Simulation summary

[r²SCAN+rVV10] monoclinic (P21/c) HfO2 with Sn on 6.25% of the cation sites and uncompensated vacancies on 1.56% of the O sites, stress-free, one quasi-random Hf30Sn2O63 cell: effective number of nearest neighbors of Sn = 5.4, average bond length of Sn = 2.165 Å, effective number of nearest neighbors of Hf = 6.7, average bond length of Hf = 2.123 Å, effective number of nearest neighbors of O = 3.4, average bond length of O = 2.125 Å
[r²SCAN+rVV10] tin-doped monoclinic HfO2, S.G. P21/c, 6.25% cation-site doping, 3.12% of O sites vacant and uncompensated, zero external stress, random alloy modelled by one Hf30Sn2O62 SQS: effective number of nearest neighbors of Sn = 4.0, average bond length of Sn = 2.195 Å, effective number of nearest neighbors of Hf = 6.6, average bond length of Hf = 2.122 Å, effective number of nearest neighbors of O = 3.4, average bond length of O = 2.124 Å